Calculated properties

Lu2HfO5 [Imm2]
functional: r2SCAN meta-GGA
ρ_calc: 9.65 g/cm^3
decomposition energy (negative if stable): 76 meV atom⁻¹
cohesive energy: 7.43 eV/atom

Ba4BeZnP4 [I222]
functional: r2SCAN+rVV10
ρ_calc: 4.54 g/cm^3
decomposition energy (negative if stable): 8 meV atom⁻¹
cohesive energy: 3.95 eV/atom

BiGaS3 [Ama2]
functional: optB86b-vdW
ρ_calc: 4.85 g/cm^3
decomposition energy (negative if stable): 39 meV atom⁻¹

BaTiO3 [Pbcm], no spin
functional: r2SCAN+rVV10
ρ_calc: 4.96 g/cm^3
cohesive energy: 6.49 eV/atom
measured: BaTiO3 (perovskite, P4mm): density = 6 g/cm³ (approximate)